Simulation summary

crystal  symmetry  theory  remark  net spin moment [Bohr magnetons per atom]
N5Sc4Ta3  P-3m1  PBEsol  -  0.00
Ge3Hf7O20  C2/c  r2SCAN  -  0.00
N2NaSb  R-3m  r2SCAN  -  0.00
Ca2MnPCl3  P3m1  r2SCAN+rVV10  -  0.00
FeNb2O6 (iron(II) niobate)  C2/m  r2SCAN+U  -  0.00
Ag2Br6Sn  R-3  r2SCAN+rVV10  -  0.00
CuPS  Imm2  r2SCAN  -  0.00
O8PdRe2  C2/m  r2SCAN+rVV10  -  0.00
AlFe2V  Cmcm  r2SCAN  -  0.00
CrRuBr6  P-62m  r2SCAN+U+rVV10  -  0.00
N4ThTi2  Fd-3m  r2SCAN  -  0.00
RbCaF3  I4/mcm  r2SCAN+rVV10  -  0.00
As3AuK3Zn2  P-62m  PBE  -  0.00
Bi2I2O8Th3  I4mm  r2SCAN+rVV10  -  0.00
Ir3Na5O12  P-6  r2SCAN  the magnetic order is undecided  0.10
SiTe4  R-3m  PBE+D3  -  0.00
AlFe6Pt  R-3m  r2SCAN  -  2.08
Ag5Se3Tl  P4/nbm  r2SCAN+rVV10  -  0.00
CoNiO5P  C2/c  r2SCAN+rVV10  -  0.00
Ac2O2Se  P21/m  PBE  -  0.00
LuSF  P63mc  PBE  -  0.00
Ag2Br6Os  R-3  r2SCAN  -  0.00
VNiGe  Pnma  PBE  -  0.00
MnSb2Ti  P-3m1  r2SCAN+rVV10  -  1.10
kyawthuite (bismuth antimonate)  -  r2SCAN  -  0.00
CuKRb2Se2  R3m  PBEsol  -  0.00
Ge4Ir4Na3  I-43m  r2SCAN  -  0.00
Ag3F14Ti2  P-1  r2SCAN+U  -  0.00
Co2CrO6Ta  R3  r2SCAN+U  -  0.30
LiMgBO3 (lithium magnesium borate)  C2/c  r2SCAN  -  0.00
Al2O4V  Imma  HSE06  -  0.00
BeFe4SiV2  P4/mmm  PBE  -  0.00